DFT results

r2SCAN+rVV10 run on short-circuited SrVO3(001)/HfO2(001)/SrVO3(001) capacitor with a polar Pca2_1 film and VO2-terminated electrodes, 8 cation planes thick, cubic perovskite SrVO3 strained to fit the film, abrupt single-domain model, polarization counted from cubic fluorite, at the interface that the polarization points toward (remark: not checked against measurements; the electrode is strained by up to 7.2%; an electrode reconstructed) finished: interlayer spacing between the last cation layer of the film and the first electrode layer = 1.90 angstrom, buckling of the first electrode layer = 0.66 angstrom, areal Bader charge density of the nearer half of the electrode = -3.49 e/nm², mean O Bader charge (outermost O sites of the film) = -1.28 e, largest outward offset of the film's O from its terminal cation layer = 0.12 angstrom
PBE0-D3(BJ)/SMD//B3LYP-D4 run on HF/H3O⁺-mediated cleavage of the Zr–N bond in aqueous solution (oxidised zirconium nitride surface modelled as a ZrF3-NHZr(OH)3 cluster), 3 extra explicit H2O, [preassociated etchant] = 1 M, via initial coordination of the entering group to the metal (remark: this method missed its lab check; includes the metal's uptake of water; the metal may hold too few waters; forms with a further bridge, which can be much lower, were left out) finished: Gibbs free energy of the reactant complex relative to the separated reactants at 25 °C = -170.5 kJ mol⁻¹, Gibbs free energy of the first transition state (Zr-F bond formation) relative to the separated reactants at 25 °C = -139.4 kJ mol⁻¹, G(intermediate) − G(separated reactants) at 25 °C (bond intact, new non-aqua ligand on the metal) = -206.1 kJ mol⁻¹, Gibbs energy of the Zr–N cleavage/H-transfer transition state TS2 at 25 °C relative to the reactants at infinite separation = -147.1 kJ mol⁻¹, Gibbs free energy change from the separated reactants to the product complex at 25 °C = -248.8 kJ mol⁻¹
r2SCAN+rVV10 run on amorphous HfO2 with 6.7 OH/nm², reaction SiMe2(NMe2)2 → SiMe2(NMe2)* + NMe2* (SiMe2(NMe2)2 = bis(dimethylamino)dimethylsilane), 1.19 nm² periodic slab model (remark: one patch of a glass that a learned potential made) finished: Bader charge on the reacting Hf atom in the transition state = 2.69 e, Bader charge on the reacting O atom in the transition state = -1.47 e, Bader charge on the reacting Si atom in the transition state = 3.03 e, Bader charge on the reacting N atom in the transition state = -1.25 e
PBEsol (partly with r2SCAN force constants) + T-matrix and Boltzmann transport run on InAs, germanium atom occupying an arsenic lattice site, 1×10²⁰ cm⁻³ of defects in the -1 charge state, neglecting phonon-carrier scattering (remark: the same calculation in r2SCAN missed its lab check on dopants that give free carriers; the defect's scattering is probably a little low; the change in the bonds probably reaches beyond the atoms calculated; the host's gap nearly or wholly closes in this functional) finished: lattice thermal conductivity κ_L at 200 K = 29.1 W/(m·K), lattice thermal conductivity κ_L at 400 K = 12.9 W/(m·K), lattice thermal conductivity κ_L at 600 K = 7.82 W/(m·K)
harmonic transition-state theory on optB88-vdW//rev-vdW-DF2 run on the reaction Pt(CH3)(cod)* → Pt(cod)* + CH3* on Si-terminated PtSi(011) (axes b < a < c), cod: 1,5-cyclooctadiene (remark: the same calculation in rev-vdW-DF2 missed its lab check on barriers) finished: log10(k_f/s⁻¹) at 200 °C = 8.3, log10(k_f/s⁻¹) at 300 °C = 9.0, log10(k_f/s⁻¹) at 400 °C = 9.5, log10(k_rev/s⁻¹) at 300 °C, per site at unit coverages = -3.6
rev-vdW-DF2 run on elementary step RuF3* → RuF2* + F* on the Ru/Si-terminated (110) surface of RuSi in the CsCl structure type finished: d(Ru–F) at the transition state for the bond being cleaved = 2.77 angstrom, magnitude of the TS imaginary frequency with the slab atoms held fixed = 61 1/cm, Q_ads^TS (Bader, net) = -1.52 e, ZPE difference between transition state and initial state = -0.03 eV
DD-PBE0 + transition-state theory with r2SCAN prefactors run on interstitial hydrogen in amorphous InGaZnO4 quenched at 270 K/ps, simulation cell of 168 atoms, sample ID 4 (remark: a learned potential made the glass; the activation energy is too high, to judge by measurements; the highest saddle's energy is only estimated) finished: log10 of the defect diffusivity in cm²/s, charge +1, 100 °C = -20.9, log10 of the defect diffusivity in cm²/s, charge +1, 200 °C = -16.9, log10 of the defect diffusivity in cm²/s, charge +1, 300 °C = -14.2, log10 of the defect diffusivity in cm²/s, charge +1, 400 °C = -12.4
rev-vdW-DF2//r2SCAN+rVV10 run on hydroxyl-terminated monoclinic-phase ZrO2(001) carrying 7.5 bridging OH groups per nm², etch step *Zr + *OH + HF(g) → *Zr-F + H2O(g) (HF turning OH into H2O), in-plane supercell area: 1.07 nm2 (remark: not checked against measurements; a better way to the gas may need less) finished: desorption energy of the product molecule = 0.50 eV
r2SCAN-D4//ωB97X-D3(BJ) run on the product complex of the gas-phase reaction Al(CH3)3 + Si(NH2)(OSiH3)3 → Al(CH3)2(NH2) + Si(CH3)(OSiH3)3, singlet; second reactant: a molecular model of an amino group on oxide; surface modeled: silicon oxynitride (remark: not checked against measurements) finished: H_rel (298 K, separated reactants as zero) = -125.2 kJ mol⁻¹
r2SCAN-D4//PBE0-D3(BJ) run on gas-phase reaction Si3H8 → Si(SiH3)2 + H2 finished: reaction enthalpy ΔH_r at T = 298 K = 237.7 kJ mol⁻¹
HSE06 on r2SCAN geometries run on amorphous In-Ga-Zn oxide (In:Ga:Zn = 2:1:1), O atom (neighbours Ga at 1.89 Å (which has 4 O), Ga at 1.91 Å (4 O), In at 2.17 Å (5 O); 3.03 Å from the defect) at an O vacancy (charge +1; the missing O was bonded to 3 In; nearest metals In at 1.8 Å, In at 2.1 Å, In at 2.3 Å, In at 3.1 Å and Ga at 3.3 Å) (remark: a learned potential made the glass; it may ionize in a larger cell; this form is never the stable one in HSE06) finished: s-orbital spin population in the atom's PAW sphere = 0.011 electrons, p-orbital spin population in the atom's PAW sphere = 0.046 electrons
DFT (r2SCAN) run on [1-10] symmetric tilt boundary Σ11(332) in FCC Au finished: shortest Au-Au contact = 2.74 angstrom
CCSD(T)-corrected RPA+rSE//r2SCAN+rVV10 run on BCl3 adsorbed on H-terminated Si(111), with one H on each top Si atom, non-dissociative adsorption, θ = 0.87 nm⁻² (remark: not checked against measurements) finished: adsorption energy (negative if bound) = -0.25 eV
PBE0-D3(BJ) run on the gas-phase reaction WF6(SMe2) → WF6 + Me2S finished: W-S bond length to the leaving ligand in the reactant = 2.719 angstrom, overall Wiberg-Mayer bond order between the leaving ligand and the rest of the complex = 0.45, relaxed force constant of the cleaved bond, before cleavage = 64 N/m, Σq_Bader over the atoms of the leaving ligand, reactant state = 0.28 e, non-ZPE-corrected dissociation energy to fragments in their unrelaxed geometries = 124 kJ mol⁻¹
DFT (PBEsol) run on the Al vacancy on Al-terminated D023 Al3Zr(103), ideal cut, lowest-energy termination (remark: the same calculation in r2SCAN missed its lab check on pure metals' adatoms; this ideal face wouldn't be stable in equilibrium) finished: migration barrier parallel to [010] = 0.69 eV, diffusion barrier E_m perpendicular to [010] = 1.34 eV
HSE06 + Boltzmann transport with a constant mean free path run on L12 ZnPt3, r2SCAN lattice parameters and atomic positions (remark: the same calculation in r2SCAN missed its lab check) finished: low-field Hall coefficient R_0 at T = 295 K = 0.276 ×10⁻¹⁰ m³/C
transition-state theory on optB88-vdW//r2SCAN+rVV10 run on amorphous SiO2 with 4.1 OH/nm², reaction [C2H3O2]* + CoCp2 → C5H5* + [C2H3O2]Co(C5H5) (CoCp2 = bis(cyclopentadienyl)cobalt) at a full inhibitor layer of acetic acid (bound by AcOH + OH* → C2H3O2* + H2O; 3.4 per nm²), less one molecule per cell,, 1.45 nm² surface unit cell, gas-phase pressure of 10 Pa (remark: not checked against measurements; a higher saddle may lie on the way; from a constrained structure, not a true saddle; one patch of a glass that a learned potential made; the slab has a lower form; with estimated vibrations) finished: log k (base 10, k in s⁻¹) for the surface reaction from the adsorbed state at 250 °C = -7.7
LC-ωPBE-D3(BJ)/SMD//B3LYP-D4 with no outer waters run on exchange equilibrium [WO2(HPO4)(OH)2(H2O)]^2- + H3PO4 <=> [WO2(HPO4)(H2PO4)(OH)(H2O)]^2- + H2O in aqueous medium, ligand, in any protonation state: phosphate (remark: not checked against measurements, and ωB97M-V/SMD's mean absolute error on binding constants is 8.1 log units) finished: log10(K_eq) at T = 25 °C = 10.2
r2SCAN-D4/SMD//B3LYP-D4 run on rupture of the Si–N linkage of Si(NH2)3-NHSiH3, a molecular model of silicon nitride, by F⁻ together with NH4⁺ in aqueous medium, explicit solvation by 3 extra waters, 1 molar etchant in preassociated form, associative channel (remark: this method missed its lab check; probably overstates the barrier, as another protonated group would leave first; ωB97M-V's Si-N barriers are far below those from measured etch rates) finished: Gibbs free energy barrier at 25 °C (largest rise from the reactants or any preceding minimum, including off-path minima) = 51.0 kJ mol⁻¹, log10 of the Eyring rate constant per bond (s⁻¹) at 25 °C and 1 M preassociated etchant = 3.9
RPBE + transition-state theory with a kT/h prefactor run on normal Hf-O bond near the interface of a-HfO2 on a-InGaZn4O7, 0.9 Å into the amorphous HfO2 from interface 1, total charge 0, reaction: Hf-O + H2 → Hf-H + H-O (remark: one path at one site in one model; not checked against measurements) finished: log10 of the ZPE-corrected reverse rate constant in s⁻¹ at 125 °C = 4.0, log10 of the ZPE-corrected reverse rate constant in s⁻¹ at 400 °C = 7.9
rev-vdW-DF2 on r2SCAN+rVV10 geometries run on hydrogenated a-C containing 36 atom % H (C96H54 supercell), one triplet O2 molecule, energetically preferred site in one glass model, centered 2.17 Å from the nearest atom of the unperturbed network, closest approach O–H at 2.18 Å (remark: not checked against measurements; the glass is a bond-switching model; the search can miss sites where the gas takes an electron or reacts) finished: solution energy E_sol (gas-phase reference, negative = bound) = -0.07 eV
ωB97M-V//ωB97X-D3(BJ) run on gaseous V(OiPr)3, name: triisopropoxovanadium finished: vanadium 3d content of the orbital vacated by vertical electron removal = 78 %, oxygen 2p content of the orbital vacated by vertical electron removal = 15 %, r_rms of the orbital vacated on vertical ionisation = 1.2 angstrom
optB88-vdW//r2SCAN+rVV10 run on bare Pt(111), reaction SiMe2(NMe2)2 → C6H17N2Si* + H* (by C-H scission; SiMe2(NMe2)2 = bis(dimethylamino)dimethylsilane), 1.07 nm² cell (remark: r2SCAN+rVV10 missed its lab check on barriers; its electronic state is in doubt) finished: activation barrier from the adsorbed state = 0.77 eV, apparent barrier (transition state vs. separated reactants) = -0.90 eV
RPBE run on Mo adatom on Ta(110) (remark: the same calculation in r2SCAN+rVV10 missed its lab check on barriers) finished: lowest hopping diffusion barrier = 0.611 eV